According to HSE06, a silicon vacancy close to the Si(110)/SiO2 interface (8.6 Å into the Si from interface 1, Si coordination 4) (remark: one site in one model; this method missed its lab check) has an isotropic part of the 29Si hyperfine tensor at the atom with the largest spin, charge state -1 of -398.4 MHz.

At the HSE06 level, Si in place of C close to the boundary between the SiO2 film and the 4H-SiC(11-20) substrate (4H-SiC side of interface 2, depth 2.0 Å, site with 4 Si neighbors) (remark: one site in one model; this method missed its lab check) shows an isotropic part of the 29Si hyperfine tensor at the atom with the largest spin, charge state +1 of 60.6 MHz.